First-principles data

Q: What does r2SCAN meta-GGA give for CaAg2S2 [P-3m1]?
A: The slope of Eg versus pressure is 25.1 meV/GPa, the computed bandgap volume deformation potential αV is -1.65 eV, the computed logarithmic volume derivative of the minimum direct bandgap is -1.40 eV and the bulk modulus (K) is 66.0 GPa.

Q: What does r2SCAN+rVV10 give for C₁₂H₁₄CdCl₂N₂ [#14]?
A: The slope of Eg versus pressure is -10.0 meV/GPa, the computed bandgap volume deformation potential αV is 0.13 eV, the computed logarithmic volume derivative of the minimum direct bandgap is -0.56 eV and the bulk modulus (K) is 13.2 GPa.